DFT results

* Cu2HgSiS4 in Pc: hybrid DFT (HSE06) calculated band gap 1.96 eV
* HgRb2Te in Fm-3m, #225: rSCAN calculated band gap 2.23 eV
* ordered ZrSe0.75S1.25 in Cm, #8: DD-RSH-CAM calculated band gap 1.35 eV
* CaFeRuGe2 in I-4m2: DFT-PBEsol speed of sound (shear waves, polycrystal) 2.712 km s⁻¹, Debye temperature from elastic wave velocities 351.7 K
* sphalerite (ZnS), ε_biax = +0.8% in the (110) plane: SCAN calculated band gap 2.56 eV [measured: unstrained ZnS (sphalerite, F-43m): band gap = 3.54 eV (298 K)]
* Be2SrPAs in I4mm, #107: SevenNet-0 (machine-learned potential) V/N 17.5 A^3/atom
* GaCu2LaGe in I4mm, #107: OFR2 enthalpy of formation -0.56 eV per atom
* Pb3S2Br2 in C2/m, #12: AM05 orientationally averaged effective hole mass (harmonic average) 0.380 m0